Computed values

- MgBe2P2 (space group P-3m1): BLYP (remark: doubtful: it includes the strain energy of another functional's geometry) formation energy from the elements -0.57 eV/atom